Computed values

Within r2SCAN, Hf2TaNbC4 (I4/mmm) is found to have a unit-cell parameter a of 4.555 Å and a c-axis length of 9.074 Å.
Within HSE06, a neutral missing As atom (site 1 of 2) in ordered GaAs0.25Sb0.75 (Cm) (32-atom cell, from the pure elements) (remark: doubtful: it includes the strain energy of another functional's geometry) is found to have a formation energy of 3.4 eV.
the Rh3Ga2Al2(0001) surface (R-3m) (6.7 Å film) was studied in GAM, where its E_vac − E_F equals 4.3 eV.
Within SevenNet-0 (machine-learned potential), an Au-for-Pd substitution (next to 1 In, 6 Pd and 7 Ti) in Ti2Pd3In (P-3m1) (1 in 18) is found to have a substitution energy E_sub of 0.3 eV.
Within PBEsol, a neutral missing Pd atom (7-fold site) in Ca3Pd7Ag2 (C2/m) (36-atom cell, from the pure elements) (remark: doubtful: it relaxed to a cell whose proportions differ from the given one's by over 8%) is found to have a formation energy of 1.5 eV.
Within r2SCAN, the Ca2Pd6Sb(100) surface (C2/m) (4.7 Å film) is found to have an average nearest-neighbor distance of 2.655 Å, a separation of the film's two opposite outermost atomic planes of 2.612 Å and a minimum nearest-neighbour distance of 2.571 Å.
Within HSEsol, UPd2Ge2 (I4/mmm) (remark: not the ground state) is found to have a magnetic moment per atom of 0.6 Bohr magnetons per atom.
Within r²SCAN+rVV10, the (110) surface of Co4Pt5Zn (P4/mmm) (3.8 Å film) is found to have an E_vac − E_F of 5.2 eV.